{"compound": "clean p(2×2)-reconstructed Si0.5Ge0.5(100) surface with asymmetric dimers", "system": "reaction AsH3 → AsH2* + H*, A = 1.22 nm² per cell", "method": "r²SCAN+rVV10", "remark": "one random arrangement of the alloy", "As–Si separation at the saddle point for the bond that forms [Å]": 2.38, "H–Ge separation at the saddle point for the bond that forms [Å]": 1.92, "dTS(As–H) of the bond cleaved in the reaction [Å]": 1.75, "TS imaginary frequency (lower bound) [cm^-1]": 738, "zero-point correction to the activation energy measured from the separated reactants [eV]": -0.04}